Calculated properties

Formula	Symmetry	System	Theory	Result
BaSrCu4	#191	-	WC	V/N 22.2 Å3/atom
Cs2CdSnI6	#225	-	DFT (PBEsol)	V/N 43.5 Å3/atom
Si5GeP8	#9	-	PET-MAD-S 1.6 (machine-learned potential)	polycrystalline transverse sound velocity 3.704 km s⁻¹; Debye temperature from elastic constants 444.9 K
Cs2ZnF5	P4/mmm	+1% biaxial strain in the (001) plane	DFT (PBEsol)	V/N 21.3 Å3/atom